Q: What does RPBE give for an ordered alloy with Te substituting for 1 of 16 Ru atoms in Ru (P6<sub>3</sub>/mmc) (neutral Ru<sub>15</sub>Te supercell, space group P-6m2)?
A: The average lattice parameter a referred to the host unit cell is 2.756 Å and the mean cell parameter c, normalised to the host cell is 4.369 Å.